Calculations on trigonal BiNaTe$_{2}$ (space group P3m1) with PBE yield an orientationally averaged effective hole mass (harmonic average) of 0.351 m_e. Calculations on orthorhombic Al$_{3}$B$_{5}$N$_{8}$ (space group Imm2) with LDA yield an orientationally averaged effective hole mass (harmonic average) of 1.186 m_e. Calculations on monoclinic yttria (space group P2$_{1}$/m) with GLLB-SC yield an orientationally averaged effective hole mass (harmonic average) of 1.509 m_e. Calculations on cubic PbHfSr$_{2}$O$_{6}$ (space group Fm-3m) with r2SCAN (remark: doubtful) yield an orientationally averaged effective hole mass (harmonic average) of 1.260 m_e. Calculations on monoclinic Sn$_{2}$Si$_{2}$SO$_{7}$ (space group Cm) with r2SCAN (remark: doubtful) yield an orientationally averaged effective hole mass (harmonic average) of 1.117 m_e. With PBEsol, we obtain for trigonal Zn$_{5}$MgS$_{4}$Te$_{2}$ (space group P3m1) (+3% isotropic strain within the (0001) plane) an orientationally averaged effective hole mass (harmonic average) of 0.363 m_e, a ΔE vs. the undeformed cell of 13.54 meV/atom and a mean in-plane normal stress in the tension-positive convention of 3.175 GPa. With PBEsol, we obtain for orthorhombic Ti$_{3}$CaBa$_{2}$O$_{9}$ (space group Amm2) (+0.75% isotropic strain within the (001) plane) an orientationally averaged effective hole mass (harmonic average) of 1.249 m_e. With rev-vdW-DF2, we obtain for La2Ti2O7 (space group Cmc21) (-0.75% biaxial strain in the (001) plane) (remark: doubtful) an orientationally averaged effective hole mass (harmonic average) of 2.768 m_e. Calculations on a sheet of GeSnS$_{2}$Se$_{2}$ with r2SCAN yield an orientationally averaged effective hole mass (harmonic average) of 0.445 m_e. Calculations on trigonal W$_{4}$SeTe$_{7}$ (space group P3m1) with PBEsol yield an orientationally averaged effective hole mass (harmonic average) of 1.341 m_e. With LDA, we obtain for tetragonal Ti$_{2}$LaKO$_{6}$ (space group P4/mmm) (+2% isotropic strain within the (001) plane) (remark: doubtful) an orientationally averaged effective hole mass (harmonic average) of 1.171 m_e. With r2SCAN+D3(BJ), we obtain for trigonal magnesium phosphide (space group P-3m1) an orientationally averaged effective hole mass (harmonic average) of 0.352 m_e, a modulus of rigidity (Hill average) of 33.93 GPa, a Hill Young's modulus E$_{H}$ of 87.52 GPa, an elastic tensor component C$_{11}$ of 130.9 GPa and an elastic tensor component C$_{12}$ of 59.48 GPa.